Calculated properties

According to r2SCAN meta-GGA, a Mg5Rh4Au(101) slab [P4/mmm] (MgRh-terminated, with MgRh and MgAu beneath) has a γ_surf of 1.74 J m-2.
According to r2SCAN meta-GGA, a Sm2Zn6Ge3(10-10) slab [P-62m] (Ge-terminated, with Sm beneath) has a γ_surf of 1.18 J m-2.
According to r2SCAN meta-GGA, the (100) surface of NdNi4Cd [F-43m] (ending in half a plane of Cd over 2 Ni) has a γ_surf of 1.67 J m-2.
At the r2SCAN meta-GGA level, the (001) surface plane of dolerophanite (copper oxysulfate) (O-terminated, with S beneath) shows a γ_surf of 0.57 J m-2.
At the r2SCAN meta-GGA level, the (100) surface of Sc2(SeO3)(SeO4)(TeO3) [P21/c] (ending in half a plane of O over half a plane of O and Te) shows a γ_surf of 0.37 J m-2.
At the r2SCAN meta-GGA level, a ScNiP(100) slab [Pnma] (Sc-terminated, with Ni beneath) shows a γ_surf of 2.00 J m-2.
According to r2SCAN+rVV10, the (001) surface of Cu2InAlTe4 [I-42m] (ending in half a plane of Cu over 2 Te) has a γ_surf of 0.42 J m-2.
At the r2SCAN meta-GGA level, a PuSn3(110) slab [Pm-3m] (terminated by a half layer of Sn, with PuSn beneath) shows a γ_surf of 0.78 J m-2.
According to r2SCAN meta-GGA, the (001) surface of Ca2Rh5B4 [Fmmm] (ending in half a plane of Rh over Ca) has a γ_surf of 2.27 J m-2.
At the r2SCAN meta-GGA level, the (001) surface of CaAlTaO5 [C2/c] (ending in half a plane of CaAlO over O) shows a γ_surf of 1.32 J m-2.
At the r2SCAN meta-GGA level, a Ca3MgIn(010) slab [Cmcm] (terminated by 2 Ca, with MgIn beneath) shows a γ_surf of 0.47 J m-2.
At the r2SCAN meta-GGA level, the (111) surface plane of polydymite (trinickel tetrasulfide) (terminated by a half layer of Ni, with S beneath) shows a γ_surf of 0.99 J m-2.
According to r2SCAN+rVV10, a C26H28CdN4O8(010) slab [P-1] (H-terminated, with a half layer of H, CH, C2ON, CH (out of CH2), H (out of CH2), C, C, C, C, H, a half layer of H, CN and H beneath) has a γ_surf of 0.24 J m-2.
According to r2SCAN meta-GGA, a Ba2YbReO6(111) slab [Fm-3m] (terminated by a half layer of Yb, with BaO3 beneath) has a γ_surf of 1.28 J m-2.
At the r2SCAN meta-GGA level, a NaMoSbO5(110) slab [P21/c] (Na-terminated, with O beneath) shows a γ_surf of 0.42 J m-2.
According to r2SCAN meta-GGA, a Mn6N(010) slab [C2/m] (terminated by a half layer of Mn2N, with 2 Mn beneath) has a γ_surf of 1.66 J m-2.